DFT results

Crystal & Symmetry & Method & Mean density of states in a window of roughly ±0.4 eV centred on EF [states/eV per atom] \\
\hline
MoCu4Ni3 & Pmm2, No. 25 & r2SCAN+rVV10 & 0.835 \\